First-principles data

[r2SCAN+rVV10] monoclinic GeV2S5 (C2/m): volume = 22.5 Å³/atom
[r²SCAN] cubic Cu2MgO4 (Fd-3m): volume = 10.2 Å³/atom
[r2SCAN+rVV10] trigonal Mg10MnBi6Te2 (P3m1): volume = 28.5 Å³/atom
[r2SCAN+U] trigonal SrCo2GeO6 (P-31m), no spin: volume = 12.4 Å³/atom